Computed values

Calculations on an O atom (bonded to 1 In and 2 Ga; 3.31 Å from the defect) at interstitial H (charge -1; as a hydroxyl; nearest metals Ga at 2.5 Å, Ga at 2.5 Å, Ga at 2.6 Å, Ga at 2.6 Å and Ga at 2.9 Å) in amorphous indium-gallium oxide (1:5 In:Ga) with HSE06 on r²SCAN geometries (remark: such values missed their lab check; a learned potential made the glass; metals trap two of the electrons, and in HSE06 such forms are almost never as stable as charge +1; includes a lasting rearrangement of the glass) yield an electric quadrupole coupling constant C_Q of the O-17 nucleus of 5.35 MHz.
With HSE06 on r²SCAN geometries, we obtain for an O atom (bonded to 2 In and 2 Zn; to 2 In and 1 Zn without the defect; 2.60 Å from the defect) at interstitial H (charge +1; as a hydroxyl; nearest metals Zn at 2.2 Å, In at 2.5 Å, Zn at 2.5 Å, In at 2.5 Å and In at 2.6 Å) in amorphous In-Ga-Zn oxide (In:Ga:Zn = 5:1:6) (remark: such values missed their lab check; a learned potential made the glass) an electric quadrupole coupling constant C_Q of the O-17 nucleus of -2.52 MHz.
With LAK on r²SCAN geometries, we obtain for an O atom (bonded to 1 Ga and 2 Zn; 2.88 Å from the defect) at an O vacancy with one H 2.1 Å away (charge +1; as H on metal; the missing O was bonded to 3 Ga; the metals nearest to the vacant site are Ga at 1.9 Å, Ga at 2.2 Å, Ga at 2.4 Å, Zn at 2.6 Å and Zn at 2.7 Å) in amorphous Ga-Zn oxide (Ga:Zn = 1:2) (remark: such values missed their lab check; a learned potential made the glass) an electric quadrupole coupling constant C_Q of the O-17 nucleus of 4.20 MHz.
With LAK on r²SCAN geometries, we obtain for an O atom (bonded to 2 In, 1 Ga and 1 Zn; to 1 In, 1 Ga and 1 Zn without the defect; 3.34 Å from the defect) at an O vacancy (charge +2; the missing O was bonded to 1 In and 2 Ga; nearest metals Ga at 1.7 Å, In at 2.3 Å, Ga at 2.9 Å, Ga at 3.0 Å and In at 3.5 Å) in amorphous InGaZnO_x (In/Ga/Zn molar ratio 3/2/1) (remark: such values missed their lab check; a learned potential made the glass) an electric quadrupole coupling constant C_Q of the O-17 nucleus of 2.35 MHz.